Calculated properties

Crystal, Symmetry, System, Theory, Remark, Surface energy [J/m²]
ordered Hf0.75Zr0.25C, "P4/mmm, tetragonal", "(110) surface, 4.6-Å-thick slab", SevenNet-l3i5 (machine-learned potential), -, 1.7
La2Rh3Ge, "P63/mmc, hexagonal", "(10-10) surface, 14.6-Å-thick slab", HISS, doubtful: it includes the strain energy of another functional's geometry, 1.2
CsAlSe2, "C2/c, monoclinic", "(100) surface, 10.6-Å-thick slab", SevenNet-l3i5 (machine-learned potential), -, 0.1
FeZn, "P4/mmm, tetragonal", "(110) surface, 5.4-Å-thick slab", MACE-MPA-0 (machine-learned potential), -, 1.5
NiAgCu2Al6, "P3m1, trigonal", "(11-20) surface, 6.2-Å-thick slab", PET-OMat-S (machine-learned potential), -, 1.1
Ga8Al3, "C2/m, monoclinic", "(100) surface, 4.3-Å-thick slab", TM, doubtful: it includes the strain energy of another functional's geometry, 1.0
Fe5Pt4Ni, "Pmmm, orthorhombic", "(110) surface, 8.6-Å-thick slab", PET-OMat-S (machine-learned potential), -, 1.8
Ag3Cu2, "P4mm, tetragonal", "(110) surface, 8.1-Å-thick slab", DFT (LDA), doubtful: it includes the strain energy of another functional's geometry, 1.4
Sc2Ni6Si, P-3m1, "(0001) surface, 15.9 Å film", DFT-r2SCAN, -, 1.7
Hf2VC3, I4/mmm, "(110) surface, 4.5 Å film", rev-vdW-DF2, doubtful: it includes the strain energy of another functional's geometry, 1.9
ordered Mg0.5Zn0.5S, "Pmc21, orthorhombic", "(010) surface, 6.8-Å-thick slab", sX-LDA, doubtful: it includes the strain energy of another functional's geometry, 0.6
ordered Mg0.25Zn0.75S, "Cm, monoclinic", "(010) surface, 9.6-Å-thick slab", DFT-HSE06, -, 0.5
Mg2Au2Ag, "P4/mbm, tetragonal", "(101) surface, 11.9-Å-thick slab", r2SCAN+SOC, doubtful: it includes the strain energy of another functional's geometry, 1.0
Ti2Co3Si, "P63/mmc, hexagonal", "(10-10) surface, 12.4-Å-thick slab", optB88-vdW, doubtful: it includes the strain energy of another functional's geometry, 2.9
Hf2Rh2Au, "P4/mbm, tetragonal", "(101) surface, 10.3-Å-thick slab", r2SCAN+SOC, doubtful: it includes the strain energy of another functional's geometry, 1.9
Ta2PdAl3, "P63/mmc, hexagonal", "(10-10) surface, 13.4-Å-thick slab", HISS, doubtful: it includes the strain energy of another functional's geometry, 2.4
PtCu2Al, C2/m, "(010) surface, 6.9 Å film", DFT-r2SCAN, -, 2.0
Pd7Cu4In, "P-1, triclinic", "(001) surface, 13.2-Å-thick slab", SevenNet-0 (machine-learned potential), -, 1.4
Cd3ZnS3Se, "Cm, monoclinic", "(010) surface, 10.2-Å-thick slab", DFT-PBEsol, -, 0.3
In2HfSiO7, "Cm, monoclinic", "(010) surface, 8.8-Å-thick slab", HISS, doubtful: it includes the strain energy of another functional's geometry, 1.1
Mg2Pb3S3Se2, R3m, "(11-20) surface, 8.1 Å film", AM05, doubtful: it includes the strain energy of another functional's geometry, 0.4
V4WIr5, "P4/mmm, tetragonal", "(110) surface, 7.7-Å-thick slab", DFT-PBEsol, -, 3.5
HfTiNbSn, "P4mm, tetragonal", "(110) surface, 7.4-Å-thick slab", DFT-HSE06, doubtful: it includes the strain energy of another functional's geometry, 1.7
InAl4P2As3, "Imm2, orthorhombic", "(100) surface, 8.0-Å-thick slab", MACE-MPA-0+D3(BJ) (machine-learned potential), -, 0.9
AgCu8, "R-3, rhombohedral", "(0001) surface, 12.5-Å-thick slab", DFT-HSE06, doubtful: it includes the strain energy of another functional's geometry, 1.4
VRuCoGa, F-43m, "(110) surface, 8.2 Å film", DFT (LDA), doubtful: it includes the strain energy of another functional's geometry, 2.3
HfZr2C3, I4/mmm, "(110) surface, 9.3 Å film", DFT-r2SCAN, -, 1.8
In3Se2S2, "C2/m, monoclinic", "(110) surface, 7.4-Å-thick slab", PBEsol+D3(BJ), doubtful: it includes the strain energy of another functional's geometry, 0.8
TaPd2, "Immm, orthorhombic", "(100) surface, 7.1-Å-thick slab", HISS+SOC, doubtful: it includes the strain energy of another functional's geometry, 2.4
KCO2H, "Cmcm, orthorhombic", "(100) surface, 11.7-Å-thick slab", DFT (LDA), -, 0.5
aluminium monoxycarbide, "I-42d, tetragonal", "(110) surface, 4.7-Å-thick slab", DFT-PBEsol, -, 2.1
Zr2Ta3Si4, "P21/c, monoclinic", "(010) surface, 10.2-Å-thick slab", DFT-HSE06, doubtful: it includes the strain energy of another functional's geometry, 2.7